DFT results

crystal, symmetry, functional, result
tetragonal SnGe2S5, "P41212, #92", DFT (PBEsol), net moment 0.00 μB/atom
tetragonal TmHfN2, "I41/amd, #141", r2SCAN meta-GGA, volume 12.4 Å³/atom
monoclinic Tl4TiO4, "C2, #5", r2SCAN+rVV10, net moment 0.00 μB/atom
hexagonal ZnWN2, "P63/mmc, #194", r2SCAN meta-GGA, energy of the cheapest swap of two unlike atoms 6.43 eV